r2SCANh gives AgCuAl2S4 in I-42m, no. 121 a net magnetic moment μ of 0.0 μB/atom.
r²SCAN predicts that the (010) facet of LiCaY3GeS4 in Cm, no. 8 has an ionization potential (IP) of 3.9 eV.
HSE gives GaAl4P5 in P21 a calculated band gap of 2.5 eV.
r2SCAN+rVV10 predicts that Pb2Bi2Te5 in P-3m1, no. 164 has a mean atomic volume of 35 Å^3/atom.
r2SCANh gives In16Ga15Si2P31 in Pm, no. 6 a net magnetic moment μ of 0.0 μB/atom.
r²SCAN gives Hg2Ru2O7 pyrochlore a K0 of 182 GPa.
r²SCAN predicts that CoIrSi in Pnma, no. 62 has a largest atom-resolved magnetic moment of 1.01 μ_B, a μ0M of 0.00 T, a Fermi-level spin polarization magnitude of 0.00 % and a ferromagnetic stabilization energy relative to the lowest competing magnetic order of -10 meV per magnetic atom.
RPBE predicts that the (0001) facet of Pd2Nb5Mo2N6 in P3m1, no. 156 has a H adsorption energy (RPBE) of -0.20 eV.
HSE gives AlCrO3 in R3c, no. 161 a calculated band gap of 4.8 eV.
r²SCAN gives the (01-11) surface of YAl2Si2 in P-3m1 a surface energy of 0.9 J m⁻².
r2SCAN+U gives Mg2MoO4 in Fd-3m a shear modulus of 61 GPa and an elastic modulus of 163 GPa.
r²SCAN predicts that TiB in Cmcm, no. 63 (non-spin-polarized) has a density of 4.60 g/cm³, an E_coh per atom of 6.33 eV/atom and a N(EF) of 0.464 per eV per atom. Measurements on TiB (Pnma) find a density of 4.5 g/cm³ and a cohesive energy of 279 kcal/mol (298 K).
HSE predicts that RaAg2SiS4 in I-42m, no. 121 has a formation energy from the elements of -1.0 eV/atom.
r2SCAN+U predicts that FeOF in Cmmm, no. 65 has a shear modulus of 71 GPa and an elastic modulus of 184 GPa.
r²SCAN predicts that the (100) facet of La3Cu3Sn2Se2 in I2_13, no. 199 has a surface energy of 0.9 J m⁻².
r²SCAN gives CsCeZnS3 in Cmcm, no. 63 a calculated band gap of 1.1 eV.
r²SCAN gives the (1-12) facet of DyYGaAlO6 in P-1, no. 2 a surface energy of 1.6 J m⁻².
r2SCAN+U+rVV10 predicts that the (10-1) surface of Fe(NO3)2 in C2/c has a surface energy of 0.3 J m⁻².
r²SCAN gives La2Tl in Pnma, no. 62 a largest atom-resolved magnetic moment of 0.41 μ_B, a μ0M of 0.12 T, a Fermi-level spin polarization magnitude of 68 % and a ferromagnetic stabilization energy relative to the lowest competing magnetic order of 18 meV per magnetic atom.
GGA-PBEsol gives Pd6Ga2B in Fm-3m, no. 225 a net magnetic moment μ of 0.0 μB/atom.
r²SCAN predicts that TiGeBi in P4/nmm has a formation energy from the elements of -0.3 eV/atom.
r2SCAN+rVV10 gives ordered PdTe1.5S0.5 in P6_3/mmc, no. 194 (non-spin-polarized) a density of 7.61 g/cm³, an E_coh per atom of 3.55 eV/atom and a N(EF) of 0.587 per eV per atom.
r²SCAN predicts that the (11-23) surface of ZnGa4As4S in R3m (remark: may be polar) has a surface energy of 0.8 J m⁻².
r2SCAN+U predicts that Ti5O6 in Cc, no. 9 has a formation energy from the elements of -2.8 eV/atom.